1. cubic Mn2AgSe4 [Fd-3m]: r2SCAN meta-GGA electronic density of states at the Fermi level N(E_F) 0.38 per eV per atom
2. monoclinic In4Ag2Ba3 [C2/m]: r2SCAN meta-GGA silver electric field gradient (V_zz) 8.63 ×10²¹ V/m², EFG asymmetry parameter η at the Ag site 0.15
3. orthorhombic AlVHf [Imma]: r2SCAN meta-GGA hafnium electric field gradient (V_zz) -8.94 ×10²¹ V/m², EFG asymmetry parameter η at the Hf site 0.18, Hf quadrupolar coupling constant C_Q (absolute value) 728 MHz, highest pure quadrupole resonance frequency of hafnium 156 MHz, vanadium electric field gradient (V_zz) -1.48 ×10²¹ V/m², EFG asymmetry parameter η at the V site 0.11
4. Cs2KInBi2 [Ibam]: r²SCAN shifted to the HSE06 gap+SOC calculated absorption onset energy minus bandgap 0.20 eV, direct absorption edge (α = 10 μm⁻¹) 1.33 eV, optical absorption coefficient for vertical transitions at a wavelength of 589 nm 23 per μm, ideal solar cell efficiency for a 0.5 μm thick absorber with direct absorption only 9.4 %
5. HfNbAu [P4/nmm]: r2SCAN meta-GGA interband imaginary permittivity ε″ at 0.5 eV 36, interband imaginary permittivity ε″ at 0.75 eV 30, interband imaginary permittivity ε″ at 1 eV 23, interband imaginary permittivity ε″ at 1.25 eV 22, interband imaginary permittivity ε″ at 1.5 eV 20, interband imaginary permittivity ε″ at 2 eV 18
6. orthorhombic Mg6LaSr5 [Immm]: r2SCAN meta-GGA Drude plasma energy ħΩ_p 2.75 eV, root mean square (RMS) electron velocity on the Fermi surface 3.27 ×10⁵ m/s, ρ_0 × λ 23.5 ×10⁻¹⁶ Ω m², smallest principal plasma frequency 2.45 eV, largest intraband plasma frequency 2.94 eV, ρλ product along the best axis 20.9 ×10⁻¹⁶ Ω m²
7. rhombohedral Au4Mg2LaCa [R-3m]: r2SCAN meta-GGA ΔE_f -0.74 eV atom⁻¹
8. NiCoCrO4 [P4122]: r²SCAN+U shifted to the HSE06 gap ordinary refractive index at 589 nm 3.13, n (E ∥ c, λ = 589 nm) 3.03
9. monoclinic strontium tantalum oxynitride [Cc]: r2SCAN meta-GGA r2SCAN E_g w/o SOC 1.66 eV; vs expt.: SrTaO2N (perovskite, I4/mcm): optical gap 2.1 eV (powder, from absorption onset wavelength, diffuse reflectance)
10. tetragonal In3Cs2 [I4/mmm]: r2SCAN meta-GGA mean Bader charge on cesium atoms 0.67 e, mean Bader charge on indium atoms -0.44 e
11. monoclinic ZnPd2Ca8 [Cm]: r2SCAN meta-GGA (remark: elastically unstable) mass density 2.86 g/cm^3
12. monoclinic Ga3Ru2Sr2 [C2/m]: r2SCAN meta-GGA spectral width of the hyperbolic regime 0.00 eV, mean imaginary dielectric constant ε₂ due to interband transitions at wavelengths of 800 to 2500 nm 27
13. Sr2AgGa3Sn4 [P-4m2]: r2SCAN meta-GGA λ at the reflectance dip 480 nm, dip reflectance 57 %
14. orthorhombic SnCsPS4 [Pnma]: r²SCAN+SOC magnitude of the valence-band spin splitting 0.00 meV, valence-band spin-splitting constant 0.00 eV Å, conduction-band spin splitting 0.00 meV, SOC-induced spin-splitting parameter α (conduction band) 0.00 eV Å
15. Er5NiPb3 [P63/mcm]: r2SCAN meta-GGA optical dielectric constant (real part, 633 nm) 2.4, Im(ε) at 633 nm 17
16. monoclinic InHgRbI4 [C2/m]: r²SCAN+rVV10 average Bader volume of Rb 31.8 Å^3, average Bader volume of Hg 44.3 Å^3, average Bader volume of In 21.9 Å^3, average Bader volume of I 54.3 Å^3
17. ZnFeSnF6 [C2]: r²SCAN+U shifted to the HSE06 gap refractive index extrapolated to infinite wavelength 1.68, ε_∞ 2.83, real refractive index (589 nm) 1.72, birefringence in the long-wavelength limit 0.010, Δn at 589 nm 0.013, V_d 25
18. monoclinic CrBa2F6 [P2_1/c]: r²SCAN+U shifted to the HSE06 gap refractive index extrapolated to infinite wavelength 1.51, ε_∞ 2.29, real refractive index (589 nm) 1.52, birefringence in the long-wavelength limit 0.028, Δn at 589 nm 0.030, V_d 79
19. tetragonal TaKCl2F4 [P4_2/mcm]: r2SCAN meta-GGA F 2p electron count per atom (filled states) 5.5, DOS-weighted average of E − E_VBM over occupied F 2p states -2.75 eV
20. MgCuAu14 [P4/mmm]: r2SCAN meta-GGA L* 83, a* value 12, b* 20, C*_ab 23
21. Hg2ZnO3 [Cmc21]: r2SCAN meta-GGA interband imaginary permittivity ε″ at 3 eV 2.9, interband imaginary permittivity ε″ at 5 eV 2.0
22. tetragonal RhRuYB2 [I-4m2]: r2SCAN meta-GGA Drude plasma energy ħΩ_p 2.60 eV, root mean square (RMS) electron velocity on the Fermi surface 5.49 ×10⁵ m/s, ρ_0 × λ 41.6 ×10⁻¹⁶ Ω m², smallest principal plasma frequency 1.85 eV, largest intraband plasma frequency 2.91 eV, ρλ product along the best axis 35.0 ×10⁻¹⁶ Ω m²
23. cubic IrVNbTi [F-43m]: r2SCAN meta-GGA Ti 3d electron count per atom (filled states) 2.9, mean energy of the filled titanium 3d states measured from the Fermi level -1.95 eV, Nb 4d electron count per atom (filled states) 4.6, mean energy of the filled niobium 4d states measured from the Fermi level -1.86 eV, V 3d electron count per atom (filled states) 3.8, mean energy of the filled vanadium 3d states measured from the Fermi level -1.78 eV
24. YCrIn5 [P4/mmm]: r2SCAN meta-GGA electronic density of states at the Fermi level N(E_F) 0.37 per eV per atom